Simulation summary

| compound | space group | case | theory | remark | result |
|---|---|---|---|---|---|
| rhombohedral ordered In0.4Ga0.4Al0.2As | No. 160 | (11-20) facet, 8.3 Å film | DFT-PBEsol | - | surface energy 0.58 J/m2 |
| rhombohedral ordered Mo0.75W0.25SSe | No. 160 | - | r2SCAN+D3(BJ) | - | formation energy -0.87 eV/atom |
| monoclinic YScIn2N4 | No. 8 | (010) facet, 5.0 Å film | DFT-r2SCAN | doubtful: it includes the strain energy of another functional's geometry | surface energy 2.33 J/m2 |
| monoclinic ordered LiGa0.5Al0.5O2 | No. 12 | (010) facet, 7.1 Å film | r2SCAN+rVV10 | doubtful: it includes the strain energy of another functional's geometry | surface energy 2.23 J/m2 |